First-principles data

| crystal | symmetry | case | functional | remark | result |
|---|---|---|---|---|---|
| Zn segregated to the Σ3(110) twist grain boundary of bcc Mo | - | Γ = 1/0.84 atoms/nm² | RPBE | the same calculation in r2SCAN missed its lab check | lowest segregation energy, referenced to a substitutional site in bulk Mo (negative values favour segregation) -0.12 eV |
| bond-breaking step that turns adsorbed CH₃CH₂CH₂CH into adsorbed CH₃CH₂CH₂C plus hydrogen adatom on Co/Si-terminated CoSi(100) | - | - | rev-vdW-DF2 | this method missed its lab check | energy barrier for the surface reaction from the adsorbed initial state 0.67 eV |
| isolated system of one neutral silicon atom and one neutral antimony atom | - | lowest unrestricted SCF solution located | scalar-relativistic r²SCAN | - | difference between the numbers of majority- and minority-spin electrons at 0.25 Å 1; difference between the numbers of majority- and minority-spin electrons at 0.3 Å 1; difference between the numbers of majority- and minority-spin electrons at 0.35 Å 1; difference between the numbers of majority- and minority-spin electrons at 0.45 Å 3; difference between the numbers of majority- and minority-spin electrons at 0.5 Å 1; difference between the numbers of majority- and minority-spin electrons at 0.6 Å 1 |
| bare Si(100), with buckled dimers (p(2×2)) | - | Zr atom (bonded to 4 Cl, and to 2 Si of the surface) of intact adsorbed ZrCl4, coverage 0.85 per nm² | PBEsol ΔSCF on r²SCAN+rVV10 geometries | its lab check passed, but had no case like this; partly dissociated, with a bond stretched by over 18%; its calibration, in a metal, may not carry over; at best metastable, as a reacted form is lower; less sure, as electrons probably drifted into a level that the hole pulls down; less sure for a transition metal in a compound | Zr 3d5/2 core ionization energy (relative to the vacuum level of the surface with no adsorbate, calibrated using one experimental peak) 185.56 eV |
| RuAl | Pm-3m | under a constant hydrostatic pressure of 4 GPa, in shear on (110) along [001], other stresses relaxed, stress and strain counted from the hydrostatic state | r2SCAN meta-GGA | run without spin, though a magnetic state lies lower at the highest stress | relative volume change at 1.4% shear strain 0.0 %; relative volume change at 3.5% shear strain 0.1 %; relative volume change at 7% shear strain 0.3 %; relative volume change at 10.5% shear strain 0.7 %; relative volume change at 14% shear strain 1.2 %; relative volume change at 17.5% shear strain 1.8 % |
| the reaction SiH2F* → SiH2* + F* on Si/Ti-terminated Ti5Si3(0001) | - | - | harmonic transition-state theory on optB88-vdW//rev-vdW-DF2 | the same calculation in rev-vdW-DF2 missed its lab check on barriers; the program warned about an electronic state; the barrier may be too low, as DFT didn't follow the whole path | lg(k_fwd/s⁻¹) at 200 °C 8.9; lg(k_fwd/s⁻¹) at 300 °C 9.6; lg(k_fwd/s⁻¹) at 400 °C 10.1; log10 k_b (s⁻¹ per site, unit coverages) at 300 °C 2.9 |
| gaseous TeOF3 | - | name: trifluorooxotellurium | B2GP-PLYP-D3(BJ)//ωB97X-D3(BJ) | - | adiabatic electron affinity E_ea 4.80 eV |
| SiHOC(CH3)(CHC(CH3)(O)) adsorbed on Co/Si-terminated CoSi2(110) | - | - | r²SCAN+rVV10//rev-vdW-DF2 | the same calculation in rev-vdW-DF2 missed its lab check | formation energy relative to CH₄(g), H₂O(g), SiH₄(g) and H₂(g) 3.23 eV |